An In atom (bonded to 5 O; 3.77 Å from the defect) at an O vacancy (charge 0; the missing O was bonded to 1 Ga and 3 Zn; nearest metals Ga at 1.6 Å, Zn at 1.8 Å, Zn at 1.8 Å, Zn at 3.1 Å and Ga at 3.4 Å) in amorphous InGaZnO4 (cooled at 3 K/ps) was studied in DFT-r2SCAN (remark: not checked against measurements; a learned potential made the glass; with the core hole its sign may differ), where its In 1s XPS binding energy shift (initial-state approximation) referenced to the mean of all In sites in the defect-free film equals 0.48 eV and its In 1s binding energy shift in the initial-state approximation, relative to the same atom without the defect equals -0.01 eV.